When CuAg$_{7}$ (R-3m) is calculated with N12, the density of states within about 0.2 eV of the Fermi level is 0.269 states/eV per atom.

When C$_{22}$Br$_{14}$ (C2/m) is calculated with r2SCAN+D3(BJ), the mean electron effective mass is 1.20 electron masses.